Calculated properties

r2SCAN meta-GGA predicts that monoclinic lanthanum titanium oxide (La2Ti3O9) (C2/m) has a computed band gap of 2.48 eV.